At the GGA-PBEsol level, Co at the Σ11 (113)[1-10] symmetric tilt grain boundary in fcc Ir (one solute atom per 0.86 nm²) (remark: only its sign in r2SCAN was checked against measurements) shows a Rice-Wang ΔW_sep per solute, no solute migration to a better surface site after cleavage (< 0 embrittling) of -0.09 eV. At the r²SCAN level, Ti segregated at the Σ5 (210)[001] symmetric tilt grain boundary in fcc Cu (areal solute density 1/0.86 nm⁻²) (remark: only its sign was checked against measurements) shows an effect of solute on work of separation, per solute atom, Rice-Wang (positive = cohesion-enhancing, negative = embrittling), ground-state solute site on either fracture surface of 0.08 eV and a ΔW_sep per unit area with the solute on its preferred fracture surface, at the most stable site of 0.01 J/m2. According to r²SCAN, tungsten solute at the Σ5 (310)[001] coincidence-site-lattice symmetric tilt boundary in bcc molybdenum (areal solute density 1/0.78 nm⁻²) (remark: only its sign was checked against measurements) has an effect of solute on work of separation, per solute atom, Rice-Wang (positive = cohesion-enhancing, negative = embrittling), ground-state solute site on either fracture surface of -0.02 eV and a ΔW_sep per unit area with the solute on its preferred fracture surface, at the most stable site of 0.00 J/m2. At the GGA-PBEsol level, Mo at the Σ7 (21-30)[0001] symmetric tilt grain boundary in hcp Ru (one solute atom per 0.61 nm²) (remark: only its sign in r2SCAN was checked against measurements; the host has moments that may be an artifact) shows an effect of solute on work of separation, per solute atom, Rice-Wang (positive = cohesion-enhancing, negative = embrittling), ground-state solute site on either fracture surface of 0.03 eV. At the RPBE level, interstitial F at the Σ3 (112)[1-10] symmetric tilt grain boundary in CsCl-type RuAl (one solute atom per 0.87 nm²) (remark: not checked against measurements) shows an effect of solute on work of separation, per solute atom, Rice-Wang (positive = cohesion-enhancing, negative = embrittling), ground-state solute site on either fracture surface of -3.89 eV. At the RPBE level, Ni at the coincidence interface of Ru(0001) with β-Si3N4(0001) (one solute atom per 1.58 nm², matched at 25:3 surface cells, rotated by 30°, Si3N4 strained by 2.6% and 2.6%) (remark: the same calculation in r2SCAN missed its lab check; an idealized interface, with no sites tried inside the Si3N4) shows a Rice-Wang ΔW_sep per solute, solute retained on the cleaved Ru surface (< 0 embrittling) of 0.29 eV. At the GGA-PBEsol level, O at the coincidence interface of Ru(0001) with Ta-terminated WC-type TaN(0001) (one solute atom per 1.01 nm², matched at 16:13 surface cells, rotated by 13.9°, TaN strained by 2.2% and 2.2%) (remark: the same calculation in r2SCAN missed its lab check; an idealized interface, with no sites tried inside the TaN; the conductor would break within itself first) shows a Rice-Wang ΔW_sep per solute, solute retained on the cleaved Ru surface (< 0 embrittling) of -0.67 eV. According to RPBE, B at the Σ3 (112)[1-10] symmetric tilt grain boundary in fcc Rh (one solute atom per 0.71 nm²) (remark: only its sign in r2SCAN was checked against measurements) has an effect of solute on work of separation, per solute atom, Rice-Wang (positive = cohesion-enhancing, negative = embrittling), ground-state solute site on either fracture surface of 0.20 eV.